Computed values

We ran r2SCAN+rVV10 on B<sub>S</sub> in 1T-HfS<sub>2</sub> and found that its nearest-neighbour B–S distance, charge state +5 is 1.83 Å, its distance of the B atom from the lattice site, charge +5 is 2.91 Å, its nearest-neighbour B–S distance, charge state +3 is 1.94 Å, its distance of the B atom from the lattice site, charge +3 is 2.32 Å, its nearest-neighbour B–S distance, charge state +1 is 1.92 Å and its distance of the B atom from the lattice site, charge +1 is 1.98 Å.